CsRbTe₃ [Cc], neutral interstitial Rb, 30-atom supercell, referenced to the pure elements / HSE06 (remark: doubtful: it includes the strain energy of another functional's geometry) / formation energy: 0.53 eV